When Mn2GaAl [Pmmm] is calculated with r2SCAN meta-GGA (remark: metallic, and in good metals electrons carry most of the heat), the carrier thermal conductivity LσT at 300 K calculated with PBEsol is 46 W/mK, the K/μ is 1.35, the longitudinal wave speed cL is 5.73 km s⁻¹, the transverse acoustic velocity is 3.50 km s⁻¹, the vm is 3.86 km s⁻¹, the characteristic Debye temperature Θ is 477 K and the amorphous limit of the lattice thermal conductivity is 1.2 W/mK.
When Hf3B4 [Immm] is calculated with r2SCAN meta-GGA (remark: metallic, and in good metals electrons carry most of the heat), the electronic thermal conductivity from the Wiedemann–Franz law at 300 K is 52 W/mK, the K/μ is 1.09, the longitudinal wave speed cL is 6.46 km s⁻¹, the transverse acoustic velocity is 4.15 km s⁻¹, the vm is 4.55 km s⁻¹, the characteristic Debye temperature Θ is 599 K and the amorphous limit of the lattice thermal conductivity is 1.6 W/mK.
We ran r2SCAN meta-GGA on HfAu3 [Pmmn] (remark: metallic, and in good metals electrons carry most of the heat) and found that its electronic thermal conductivity from the Wiedemann–Franz law at 300 K is 35 W/mK, its K/μ is 3.20, its longitudinal wave speed cL is 3.66 km s⁻¹, its transverse acoustic velocity is 1.72 km s⁻¹, its vm is 1.93 km s⁻¹, its characteristic Debye temperature Θ is 220 K and its amorphous limit of the lattice thermal conductivity is 0.58 W/mK.
We ran r2SCAN meta-GGA on MgZrRuRh [P4mm] (remark: metallic, and in good metals electrons carry most of the heat) and found that its electronic thermal conductivity from the Wiedemann–Franz law at 300 K is 91 W/mK, its K/μ is 2.13, its longitudinal wave speed cL is 5.48 km s⁻¹, its transverse acoustic velocity is 2.94 km s⁻¹, its vm is 3.28 km s⁻¹, its characteristic Debye temperature Θ is 387 K and its amorphous limit of the lattice thermal conductivity is 0.99 W/mK.
We ran r2SCAN meta-GGA on Lu4PdGa12 [Im-3m] (remark: metallic, and in good metals electrons carry most of the heat) and found that its electronic thermal conductivity from the Wiedemann–Franz law at 300 K is 29 W/mK, its K/μ is 1.57, its longitudinal wave speed cL is 4.31 km s⁻¹, its transverse acoustic velocity is 2.53 km s⁻¹, its vm is 2.80 km s⁻¹, its characteristic Debye temperature Θ is 320 K and its amorphous limit of the lattice thermal conductivity is 0.77 W/mK.
When Ta5Ge3 [I4/mcm] is calculated with r2SCAN meta-GGA (remark: metallic, and in good metals electrons carry most of the heat), the electronic thermal conductivity from the Wiedemann–Franz law at 300 K is 22 W/mK, the K/μ is 1.95, the longitudinal wave speed cL is 5.00 km s⁻¹, the transverse acoustic velocity is 2.76 km s⁻¹, the vm is 3.08 km s⁻¹, the characteristic Debye temperature Θ is 360 K and the amorphous limit of the lattice thermal conductivity is 0.91 W/mK.
When Zr2GaN [R3m] is calculated with r2SCAN meta-GGA (remark: metallic, and in good metals electrons carry most of the heat), the electronic thermal conductivity from the Wiedemann–Franz law at 300 K is 22 W/mK, the K/μ is 1.57, the longitudinal wave speed cL is 6.41 km s⁻¹, the transverse acoustic velocity is 3.76 km s⁻¹, the vm is 4.17 km s⁻¹, the characteristic Debye temperature Θ is 491 K and the amorphous limit of the lattice thermal conductivity is 1.2 W/mK.
We ran r2SCAN meta-GGA on ScPd2In2 [P-3m1] (remark: metallic, and in good metals electrons carry most of the heat) and found that its electronic thermal conductivity from the Wiedemann–Franz law at 300 K is 75 W/mK, its K/μ is 2.43, its longitudinal wave speed cL is 4.52 km s⁻¹, its transverse acoustic velocity is 2.33 km s⁻¹, its vm is 2.61 km s⁻¹, its characteristic Debye temperature Θ is 287 K and its amorphous limit of the lattice thermal conductivity is 0.70 W/mK.
We ran r2SCAN meta-GGA on LaCuSi [P63/mmc] (remark: metallic, and in good metals electrons carry most of the heat) and found that its electronic thermal conductivity from the Wiedemann–Franz law at 300 K is 15 W/mK, its K/μ is 1.80, its longitudinal wave speed cL is 5.04 km s⁻¹, its transverse acoustic velocity is 2.84 km s⁻¹, its vm is 3.16 km s⁻¹, its characteristic Debye temperature Θ is 339 K and its amorphous limit of the lattice thermal conductivity is 0.77 W/mK.
We ran r2SCAN meta-GGA on Pt5CdP [P4/mmm] (remark: metallic, and in good metals electrons carry most of the heat) and found that its electronic thermal conductivity from the Wiedemann–Franz law at 300 K is 47 W/mK, its K/μ is 3.30, its longitudinal wave speed cL is 4.27 km s⁻¹, its transverse acoustic velocity is 1.98 km s⁻¹, its vm is 2.23 km s⁻¹, its characteristic Debye temperature Θ is 266 K and its amorphous limit of the lattice thermal conductivity is 0.73 W/mK.
We ran r2SCAN meta-GGA on Sc2AuGa3 [P3m1] (remark: metallic, and in good metals electrons carry most of the heat) and found that its electronic thermal conductivity from the Wiedemann–Franz law at 300 K is 20 W/mK, its K/μ is 1.66, its longitudinal wave speed cL is 4.81 km s⁻¹, its transverse acoustic velocity is 2.78 km s⁻¹, its vm is 3.09 km s⁻¹, its characteristic Debye temperature Θ is 349 K and its amorphous limit of the lattice thermal conductivity is 0.83 W/mK.
When ScSe [P63/mmc] is calculated with r2SCAN meta-GGA (remark: metallic, and in good metals electrons carry most of the heat), the electronic thermal conductivity from the Wiedemann–Franz law at 300 K is 21 W/mK, the K/μ is 1.85, the longitudinal wave speed cL is 5.36 km s⁻¹, the transverse acoustic velocity is 3.00 km s⁻¹, the vm is 3.34 km s⁻¹, the characteristic Debye temperature Θ is 363 K and the amorphous limit of the lattice thermal conductivity is 0.84 W/mK.